DFT results

Crystal, Space group, Theory, Calculated band gap [eV], measured
2H-WSe2, P63/mmc, vdW-DF, 1.15, "band gap = 1.2 eV (2H, bulk, indirect)"